Simulation summary

Calculations on a V_Y⁰ center (3-fold site) in Y₃Si (yttrium silicide) (space group Pnma) (in the yttrium-rich limit, using a cell of 32 atoms) with r2SCAN meta-GGA yield a formation energy of 2.18 eV.